Simulation summary

At the DFT-LDA level, Li-Hf co-doped h-BN-like AlN (12.5% Li, 25% Hf of cation sites), constrained to be planar (fully relaxed, single Al₃₀Hf₁₂Li₆N₄₈ SQS) (remark: not checked against measurements) shows a relative energy (wurtzite phase = 0) of 3.1 meV per formula unit.
At the r2SCAN+rVV10 level, zb-GaN:Be,Hf with Be on 25% and Hf on 25% of cation sites (fully relaxed, single Ga₂₄Be₁₂Hf₁₂N₄₈ SQS) (remark: not checked against measurements) shows a relative energy (wurtzite phase = 0) of 75.0 meV per formula unit.
According to HSE06 on r2SCAN+rVV10 geometries, cation-deficient rocksalt ZnO with 12.5% In and 6.25% compensating vacancies on the cation sublattice (fully relaxed, single Zn₃₉In₆O₄₈ SQS) (remark: the same calculation in r2SCAN+rVV10 missed its lab check) has a relative energy (wurtzite phase = 0) of 145.3 meV per formula unit.
According to DFT (PBEsol), zinc blende ZnO with Li on 25% of the cation sites and In on 25% of the cation sites (stress-free, one quasi-random Zn24Li12In12O48 cell) (remark: not checked against measurements) has a relative energy (wurtzite phase = 0) of 32.7 meV per formula unit.
At the r2SCAN+rVV10 level, B-La co-doped h-BN-like AlN (4.17% B, 4.17% La of cation sites), constrained to be planar (fully relaxed, single Al₄₄B₂La₂N₄₈ SQS) (remark: not checked against measurements) shows a relative energy (wurtzite phase = 0) of 300.6 meV per formula unit.
At the r2SCAN+rVV10 level, zinc blende ZnO with Zr on 2.08% of the cation sites and compensating vacancies on 2.08% of the cation sites (stress-free, one quasi-random Zn46ZrO48 cell) (remark: not checked against measurements) shows a relative energy (wurtzite phase = 0) of 25.3 meV per formula unit.
According to r2SCAN meta-GGA, layered hexagonal (held flat) GaN with Be on 12.5% of the cation sites and Hf on 12.5% of the cation sites (stress-free, one quasi-random Ga36Be6Hf6N48 cell) (remark: not checked against measurements) has a relative energy (wurtzite phase = 0) of 328.4 meV per formula unit.
At the HSE06 on r2SCAN+rVV10 geometries level, Be-Hf co-doped h-BN-like GaN (8.33% Be, 8.33% Hf of cation sites), constrained to be planar (fully relaxed, single Ga₄₀Be₄Hf₄N₄₈ SQS) (remark: not checked against measurements) shows a relative energy (wurtzite phase = 0) of 362.8 meV per formula unit.
According to HSE06 on r2SCAN+rVV10 geometries, zb-ZnO:Na,Ga with Na on 4.17% and Ga on 4.17% of cation sites (fully relaxed, single Zn₄₄Na₂Ga₂O₄₈ SQS) (remark: not checked against measurements) has a relative energy (wurtzite phase = 0) of 33.3 meV per formula unit.
According to r2SCAN meta-GGA, (Zn, Zr)-codoped Al₀.₇₅Sc₀.₂₅N in the rocksalt structure (4.17% and 4.17% of cation sites, respectively) (fully relaxed, single Al₃₂Sc₁₂Zr₂Zn₂N₄₈ SQS) (remark: the same calculation in r2SCAN+rVV10 missed its lab check) has a relative energy (wurtzite phase = 0) of 199.4 meV per formula unit.
According to r2SCAN+rVV10, (Li, In)-codoped ZnO in the rocksalt structure (16.7% and 16.7% of cation sites, respectively) (fully relaxed, single Zn₃₂Li₈In₈O₄₈ SQS) (remark: this method missed its lab check) has a relative energy (wurtzite phase = 0) of -12.6 meV per formula unit.
According to r2SCAN+rVV10, ZnO, layered hexagonal, buckling suppressed by constraint, Ti dopant on 4.17% and compensating V_cation on 4.17% of cation sites (fully relaxed, single Zn₄₄Ti₂O₄₈ SQS) (remark: not checked against measurements) has a relative energy (wurtzite phase = 0) of 68.2 meV per formula unit.